PBEsol run on Ru3MoSi4 (#146) finished: atomic volume = 13.2 Å³/atom
PBEsol run on AlNb3CN (#164) finished: lowest zone-centre optic mode frequency (negative when imaginary) = 62.80 1/cm
OFR2 run on Ru5CoW2 (#139) finished: atomic volume = 13.6 Å³/atom
PBEsol+D3 run on CdAuCsSe2 (#67), +1.5% biaxial strain in the (001) plane finished: calculated lowest direct band-gap energy E_dir = 1.937 eV
HSE06 run on ScTiInAl (I4/mmm) finished: magnetic moment = 0.49 μ_B/atom
HSE06 run on RbBrF2 (#166) finished: calculated lowest direct band-gap energy E_dir = 4.705 eV
vdW-DF run on TiIr2Ga (I4/mmm) (remark: doubtful: it includes the strain energy of another functional's geometry) finished: enthalpy of formation = -0.73 eV atom⁻¹
M06 run on CdMg5O6 (#10), on the lattice of Mg5ZnO6 finished: calculated Eg = 5.87 eV
HSE06 run on Al2InScN4 (#12) finished: calculated lowest direct band-gap energy E_dir = 3.316 eV, Hill-averaged shear modulus GH = 153.4 GPa, E_Hill = 378.0 GPa, Poisson's ratio from the Hill-averaged bulk and shear moduli = 0.232, speed of sound (longitudinal, polycrystalline) = 8.878 km/s, polycrystalline shear wave velocity = 5.243 km/s
HSE06 run on bismuth orthoniobate (#60) finished: calculated Eg = 3.62 eV; vs expt.: BiNbO4 (phase not stated): band gap = 2.6 eV
optB86b-vdW run on Ta2VTiO8 (#44) finished: electronic density of states near the Fermi level (within about 0.4 eV) = 0.405 states/eV per atom, degree of spin polarisation around EF = 73.88 %, largest local magnetic moment (spin contribution) = 2.066 Bohr magnetons
N12 run on InAgSn (#129) finished: atomic volume = 22.5 Å³/atom
PBEsol+DMFT run on AlCo3W2 (#65) finished: largest paramagnetic-state d-shell local moment at long times = 0.203 Bohr magnetons, largest instantaneous d-shell magnetic moment = 1.428 Bohr magnetons, quasiparticle mass enhancement = 1.307
RPA@r2SCAN run on AgBO2 (Cc) finished: enthalpy of formation = -1.62 eV atom⁻¹
HSE12 run on Ca2Pt2Ga (Immm) finished: electronic density of states near the Fermi level (within about 0.2 eV) = 0.303 states/eV per atom
r2SCAN run on IrPtCuGa (F-43m) finished: λ = 0.143, mean free path of electrons at 300 K = 27.37 nm